First-principles data

According to HSE06 on r²SCAN geometries, an O atom (bonded to 1 In and 2 Ga; 2.72 Å from the defect) at an O vacancy holding two H (charge +2; as one H on metal and a hydroxyl; the missing O was bonded to 2 In, 1 Ga and 1 Zn; nearest metals Ga at 2.0 Å, In at 2.2 Å, Zn at 2.5 Å, In at 2.5 Å and Zn at 3.2 Å) in InGaZnO4 in the amorphous phase (remark: such values missed their lab check; a learned potential made the glass) has a nuclear quadrupole coupling constant C_Q of ¹⁷O of 5.55 MHz.